{"compound": "0.25 ML O(hcp)/Ru(0001)-(2×2)", "system": "surface Ru atom (bonded to 9 Ru, and to Cl and W of the adsorbate; 1.1 Å below the adsorbate-free surface's top heavy atom) beside reacted WCl6 (split into Cl4W (on O and Ru) and 2 × Cl (on Ru)), areal coverage of 0.99 per square nanometer", "method": "PBEsol ΔSCF on r²SCAN+rVV10 geometries", "remark": "its lab check passed, but had no case like this; other products may be lower", "Ru 3d5/2 core-level binding energy (CLBE, Fermi-level reference, aligned to one measured peak) [eV]": 279.77, "XPS chemical shift of Ru 3d5/2 from the substrate component [eV]": -0.22}